A B_C center in 4H-SiC (4H phase, +1 charge state, spin-1 state, on the C k site, near-Cs symmetry) was studied in DD-PBE0 on HSE06 geometries (remark: such values missed their lab check; the ground state is unsure; not corrected for spin contamination; values under 150 MHz may be the supercell's), where its zero-field splitting D (spin-spin part only) equals 2717 MHz and its size of the zero-field splitting E (spin-spin part only) equals 21 MHz.